Within HSE06, ordered Cs0.5Rb0.5In0.5Ga0.5O2 (I-4) (remark: doubtful: it includes the strain energy of another functional's geometry) is found to have a mixing energy relative to CsRbGa2O4 and CsRbIn2O4 in the I-4 structure of 4.855 meV per atom.